First-principles data

* Pb<sub>3</sub>HfZrTiO<sub>9</sub> (P3m1), ε<sub>biax</sub> = -1% in the (0001) plane: revPBE hole mass (harmonic mean over directions) 0.719 m_e, energy relative to the unstrained cell 2.432 meV/atom, mean in-plane stress, positive in tension -2.754 GPa
* Sc4InN5 (Immm), +2.4% uniaxial strain along [001], other dimensions held: GGA-PBEsol hole mass (harmonic mean over directions) 0.456 m_e, energy relative to the unstrained cell 7.534 meV/atom, uniaxial stress, positive in tension 8.869 GPa
* MgZn<sub>4</sub>S<sub>4</sub>Se (R3m), ε<sub>biax</sub> = +1.5% in the (10-10) plane: PBEsol+D3 hole mass (harmonic mean over directions) 0.419 m_e, energy relative to the unstrained cell 3.456 meV/atom, mean in-plane stress, positive in tension 1.778 GPa
* TiS<sub>2</sub> (Pca2<sub>1</sub>), fixed HfS<sub>2</sub> cell: r²SCAN hole mass (harmonic mean over directions) 0.484 m_e